[RPBE] La4Zn2O [Fd-3m] (remark: +1.02 eV on another face): C adsorption energy (RPBE) = 0.79 eV